DFT results

r2SCAN+rVV10 run on model ruthenium native oxide, disordered RuO2 on Ru(0001), OH density 3.8 per nm², reaction RuCpEt(CO)2 → RuC7H5O2* + C2H5* (RuCpEt(CO)2 = dicarbonyl(cyclopentadienyl)(ethyl)ruthenium), 1.57 nm² of surface per supercell (remark: one patch of a glass that a learned potential made) finished: dTS(C–O) of the bond formed in the reaction = 2.05 Å, dTS(Ru–C) of the bond cleaved in the reaction = 2.56 Å, lower bound on the imaginary frequency of the transition state = 490 cm⁻¹